compound & case & theory & remark & areal density of contacts from the film's Hf to the electrode's Pt [per nm²] & shortest length of contacts from the film's Hf to the electrode's Pt [Å] & mean length of contacts from the film's Hf to the electrode's Pt [Å] \\
\hline
Pt(001)/P4mm-BaTiO3(001)/Pt(001) junction in short circuit & 17 cation planes thick, ending in TiO2, fcc Pt strained to fit the film, abrupt single-domain model, with Hf in place of all the outermost cations at its top interface, polarized toward the top interface, reached by spontaneous reversal from the opposite polarity, at the interface that the polarization points toward & r2SCAN+rVV10 & not checked against measurements & 25.4 & 2.93 & 2.93 \\